## Mg5Zn2Ga5 (C2/m)
r2SCAN results
field gradient Vzz (Zn): 4.98 ×10²¹ V/m²
field gradient's asymmetry (Zn): 0.23
quadrupole coupling size (Zn): 14.7 MHz
highest NQR line (Zn): 4.36 MHz

## Ni9SbAs2 (P4/mmm)
r2SCAN results
field gradient Vzz (Sb): 1.65 ×10²¹ V/m²
field gradient's asymmetry (Sb): 0.00
quadrupole coupling size (Sb): 21.6 MHz
highest NQR line (Sb): 6.49 MHz
field gradient Vzz (As): -1.01 ×10²¹ V/m²
field gradient's asymmetry (As): 0.00

## Y4C2As (Cmcm)
r2SCAN results
field gradient Vzz (C): 0.36 ×10²¹ V/m²
field gradient's asymmetry (C): 0.87
field gradient Vzz (As): -8.45 ×10²¹ V/m²
field gradient's asymmetry (As): 0.32
quadrupole coupling size (As): 63.5 MHz
highest NQR line (As): 32.3 MHz

## C11H11N3O2S (P-1)
r2SCAN+rVV10 results
field gradient Vzz (S): 5.93 ×10²¹ V/m²
field gradient's asymmetry (S): 0.02
quadrupole coupling size (S): 9.95 MHz
highest NQR line (S): 4.98 MHz

## HfTaCo2 (Cmcm)
r2SCAN results
field gradient Vzz (Hf): -4.86 ×10²¹ V/m²
field gradient's asymmetry (Hf): 0.47
quadrupole coupling size (Hf): 396 MHz
highest NQR line (Hf): 82.9 MHz
field gradient Vzz (Ta): 4.26 ×10²¹ V/m²
field gradient's asymmetry (Ta): 0.65

## BaIr2Al3 (Cmcm)
r2SCAN results
field gradient Vzz (Ba): -13.7 ×10²¹ V/m²
field gradient's asymmetry (Ba): 0.68
quadrupole coupling size (Ba): 78.2 MHz
highest NQR line (Ba): 42.0 MHz

## Ca2AcBiO6 (R3)
r2SCAN results
field gradient Vzz (Bi): 1.76 ×10²¹ V/m²
field gradient's asymmetry (Bi): 0.00
quadrupole coupling size (Bi): 18.0 MHz
highest NQR line (Bi): 3.00 MHz
field gradient Vzz (Ac): 23.6 ×10²¹ V/m²
field gradient's asymmetry (Ac): 0.00

## Sr2Au2Zn3 (C2/m)
r2SCAN results
field gradient Vzz (Sr): -5.81 ×10²¹ V/m²
field gradient's asymmetry (Sr): 0.72
quadrupole coupling size (Sr): 42.9 MHz
highest NQR line (Sr): 6.83 MHz

## ScFeCoP2 (I-4m2)
r2SCAN results
field gradient Vzz (Sc): -1.00 ×10²¹ V/m²
field gradient's asymmetry (Sc): 0.00
quadrupole coupling size (Sc): 5.29 MHz
highest NQR line (Sc): 1.13 MHz
field gradient Vzz (Fe): -1.55 ×10²¹ V/m²
field gradient's asymmetry (Fe): 0.00

## RbBi2CuBr8 (P-1)
r2SCAN+rVV10 results
field gradient Vzz (Rb): 4.44 ×10²¹ V/m²
field gradient's asymmetry (Rb): 0.26
quadrupole coupling size (Rb): 14.3 MHz
highest NQR line (Rb): 7.24 MHz
field gradient Vzz (Bi): -30.5 ×10²¹ V/m²
field gradient's asymmetry (Bi): 0.17

## Nb6CP2 (C2/m)
r2SCAN results
field gradient Vzz (C): 0.24 ×10²¹ V/m²
field gradient's asymmetry (C): 0.63
field gradient Vzz (P): 1.53 ×10²¹ V/m²
field gradient's asymmetry (P): 0.14

## TaCr (P63/mmc)
r2SCAN results
field gradient Vzz (Cr): 1.33 ×10²¹ V/m²
field gradient's asymmetry (Cr): 0.29
quadrupole coupling size (Cr): 4.83 MHz
highest NQR line (Cr): 2.45 MHz

## V6O11F (C2)
r2SCAN+U results
field gradient Vzz (F): -8.01 ×10²¹ V/m²
field gradient's asymmetry (F): 0.27

## SrAg4In4 (I4/m)
r2SCAN results
field gradient Vzz (In): 5.74 ×10²¹ V/m²
field gradient's asymmetry (In): 0.83
quadrupole coupling size (In): 107 MHz
highest NQR line (In): 16.8 MHz

## NiRhF6 (Fm-3m)
r2SCAN+U results
field gradient Vzz (F): 23.1 ×10²¹ V/m²
field gradient's asymmetry (F): 0.00

## columbite-type nickel metavanadate
r2SCAN+U results
field gradient Vzz (Ni): -1.04 ×10²¹ V/m²
field gradient's asymmetry (Ni): 0.15
quadrupole coupling size (Ni): 4.09 MHz
highest NQR line (Ni): 2.05 MHz
field gradient Vzz (V): 4.43 ×10²¹ V/m²
field gradient's asymmetry (V): 0.26